First-principles data

gas-phase dissociative electron attachment e⁻ + Ir(NMe2)3 → Ir(NMe2)2 + NMe2⁻ / B2GP-PLYP-D3(BJ)//ωB97X-D3(BJ) (remark: not checked against measurements) / Eth (thermochemical, 0 K): 2.69 eV
gas-phase dissociative electron attachment e⁻ + BCl2(Me-amd) → BCl(Me-amd) + Cl⁻, Me-amd: N,N'-dimethylacetamidinato / PBE0-D3(BJ)//ωB97X-D3(BJ) (remark: not checked against measurements) / Eth (thermochemical, 0 K): 0.87 eV
gas-phase dissociative electron attachment e⁻ + GaMe2(vinyl) → GaMe2 + C2H3⁻ / PBE0-D3(BJ)//ωB97X-D3(BJ) (remark: not checked against measurements) / Eth (thermochemical, 0 K): 2.97 eV
the gas-phase dissociative ionization e⁻ + SnMe(NH2) → Sn(NH2) + CH3⁺ + 2 e⁻ / B2GP-PLYP-D3(BJ)//ωB97X-D3(BJ) (remark: not checked against measurements) / Eth (thermochemical, 0 K): 12.19 eV